We ran RPBE on rescaled r2SCAN geometries on cleavage through a sheet of Zn on Ru sites in the (0001) plane of hexagonal ruthenium (P63/mmc, No. 194) (Γ_Zn = 3.95 nm⁻² (1 per 4 primitive 2D cells), cell charge q = 0, cleaved between atomic planes spaced by 2.13 Å) (remark: the same calculation in r2SCAN missed its lab check; may be of another magnetic state) and found that its change in the relaxed work of separation per Zn atom (its segregation energy from the crystal to the new surface, negative if it embrittles) is -1.26 eV and its relative change in the relaxed work of separation (from the pure crystal's) is -16.1 %.

We ran PBEsol on rescaled r2SCAN geometries on cleavage through a sheet of Zn on Mo sites in the (100) plane of Mo (Im-3m) (2.52 Zn per nm² or 1 per 4 primitive cells of the plane, neutral cell, cut between atomic planes 1.58 Å apart) (remark: the same calculation in r2SCAN missed its lab check; may be of another magnetic state) and found that its change in the relaxed work of separation per Zn atom (its segregation energy from the crystal to the new surface, negative if it embrittles) is -1.99 eV and its relative change in the relaxed work of separation (from the pure crystal's) is -11.5 %.